| Formula | Case | Theory | Energy of the first inflection point in the half-core-hole (HCH) oxygen K-edge XANES [eV] | Photon energy of the first O 1s absorption maximum with half a core electron removed [eV] | O 1s X-ray absorption cross section at the lowest-energy peak with half an electron removed from the core level [Mb] | Photon energy of the strongest O K-edge X-ray absorption peak with half a 1s electron removed [eV] |
|---|---|---|---|---|---|---|
| O3-lithium cobalt dioxide | element: O, hole: half | r2SCAN, with half a hole | 530.7 | 531.1 | 2.214 | 531.1 |